DFT results

hydroxylated rutile SnO2(110), with 4.7 terminal OH and 4.7 bridging OH per nm², etch step *Sn + *OH + HF(g) + HF(g) → *Sn-F + HF(g) + H2O(g) (HF turning OH into H2O, with a second HF as the proton's relay), 1.29 nm² slab model by transition-state theory on r2SCAN+rVV10 (remark: not checked against measurements; sensitive to the slab's thickness; the products lie above the transition state) -> log10 of the rate constant of crossing the barrier in s⁻¹ (from the adsorbed state, 25 °C) -1.3, log10 of the rate constant of crossing the barrier in s⁻¹ (from the adsorbed state, 250 °C) 4.3, log10 of the rate constant of crossing the barrier in s⁻¹ (from the adsorbed state, 600 °C) 7.2
amorphous indium gallium zinc oxide with an atomic ratio of In:Ga:Zn = 4:1:1, In atom (with a share of the trapped electrons; neighbours O at 2.09, 2.18, 2.19 and 2.43 Å; nearest metal Zn at 2.64 Å; 1.78 Å from the defect) at an O vacancy with one H 3.6 Å away (charge -1; as H on metal; the missing O was bonded to 2 In, 1 Ga and 1 Zn; the metals nearest to the vacant site are Zn at 1.8 Å, In at 1.8 Å, Zn at 2.5 Å, In at 2.7 Å and In at 3.5 Å) by HSE06 on r2SCAN geometries (remark: such values missed their lab check, which had only other elements; a learned potential made the glass; it may ionize in a larger cell; metals trap two of the electrons, and in HSE06 such forms are almost never as stable as charge +1) -> quadrupole coupling C_Q of ¹¹⁵In -274 MHz, field-gradient asymmetry η 0.72
AsGa, O_As, total magnetic moment 0 μB for q = +1 and 1 μB for q = 0 by HISS (remark: one charge is never the lowest (negative U); this method missed its lab check) -> transition level above valence band (+1/0) 1.25 eV, transition level below conduction band (+1/0) 0.47 eV [experiment: AsGa (F-43m): defect level below the conduction band 1.2 eV (for O, deep donor, one of two levels), defect level below the conduction band 0.83 eV (for O, deep donor)]
I-doped wurtzite CdSe (P6₃mc) with I on 2.78% of the Se sites (4.9×10²⁰ cm⁻³), periodic doping, neutral charge state, lattice vectors held at pristine r2SCAN+rVV10 values, SOC off by HSE06 on r2SCAN geometries (remark: not checked against measurements) -> Fermi level above the conduction band edge (undoped host with as many electrons in jellium) 1.124 eV
zinc-blende GaP (F-43m), Si on P's site, net spin 1 μB at charge 0 and 0 μB at charge -1 by HISS (remark: from an extrapolated curve; such barriers missed their lab check, and real ones can be far lower) -> classical capture barrier from the configuration-coordinate curves (electron capture at charge 0) 2.13 eV, classical capture barrier from the configuration-coordinate curves (hole capture at charge -1) 0.01 eV, Marcus capture barrier (hole capture at charge -1) 0.00 eV
amorphous In-Ga mixed oxide with a molar In-to-Ga ratio of 1:2, O atom (bonded to 3 Ga; 3.01 Å from the defect) at an O vacancy holding two H (charge +2; as one H on metal and a hydroxyl; the missing O was bonded to 1 In and 2 Ga; nearest metals Ga at 1.9 Å, In at 2.2 Å, Ga at 2.5 Å, Ga at 2.8 Å and Ga at 3.6 Å) by HSE06 on r2SCAN geometries (remark: such values missed their lab check; a learned potential made the glass) -> quadrupole coupling C_Q of ¹⁷O 6.04 MHz
clean TiN(100), surface Ti atom (bonded to H and 5 N; 0.1 Å above the adsorbate-free surface's top heavy atom; one of 2 alike) beside the adsorbed product of the step B2H6 → H* + B2H5* (B2H6 dissociates at its B-H bond), adsorption density 0.86 nm⁻² by r2SCAN ΔSCF on r2SCAN+rVV10 geometries (remark: its lab check passed, but had no case like this; the product may have lower forms) -> core-level Ti 2p3/2 binding-energy shift (relative to the substrate's own line) 0.28 eV, initial-state part of the Ti 2p3/2 shift (relative to the substrate's own line) 0.20 eV, final-state (screening) part of the Ti 2p3/2 shift (relative to the substrate's own line) 0.08 eV
amorphous Ga-Zn mixed oxide with a molar Ga-to-Zn ratio of 1:1, Ga atom (bonded to 4 O; 3.17 Å from the defect) at interstitial H (charge -1; as a hydroxyl; nearest metals Zn at 2.4 Å, Ga at 2.4 Å, Zn at 2.4 Å, Zn at 2.6 Å and Ga at 3.2 Å) by LAK on r2SCAN geometries (remark: such values missed their lab check; a learned potential made the glass; metals trap two of the electrons; includes a lasting rearrangement of the glass) -> quadrupole coupling C_Q of ⁷¹Ga 16.4 MHz